Computed values

Calculations on rhombohedral Au6Cd (space group R-3, rhombohedral) with PET-MAD-S 1.6 (machine-learned potential) yield a volume per atom of 18.3 Å³/atom.